Calculated properties

HfMoSi in Ima2, #46 / OFR2 / DOS near EF (about ±0.2 eV): 0.558 states/eV per atom
SnSi7 in Pmm2 / DFT-r2SCAN / minimum optical phonon frequency ω_min at the Γ point (imaginary modes negative): 87.69 cm^-1
YAt3 in Cmcm, #63 / r²SCAN+D3(BJ) / atomic volume: 40.1 Å³/atom
La2Fe2MnRhSi4 in C222, #21 / optB88-vdW / DOS near EF (about ±0.4 eV): 0.749 states/eV per atom / degree of spin polarisation around EF: -8.00 % / largest local magnetic moment (spin contribution): 0.519 Bohr magnetons
niobium gallium carbide (Nb2GaC) in R3m, #160 / DFT-r2SCAN / minimum optical phonon frequency ω_min at the Γ point (imaginary modes negative): 113.0 cm^-1
RbBaBO3 in C2/m, #12 / DFT-PBEsol (remark: without LO-TO splitting) / highest Γ-point phonon frequency: 1242 cm^-1
Ti3S5Te in P31m, #157 / DFT (LDA) / enthalpy of formation: -1.34 eV atom⁻¹
SrMg2Ti2O7 in Imm2, #44, at 4 GPa / DD-r²SCANH+SOC / computed minimum vertical band gap: 5.165 eV